Simulation summary

| compound | symmetry | theory | bulk modulus B0 [GPa] |
|---|---|---|---|
| Ba2UO2(PO4)2 | P-1 | r²SCAN | 47 |
| BiRuO5 | P1 | r2SCAN+rVV10 | 28 |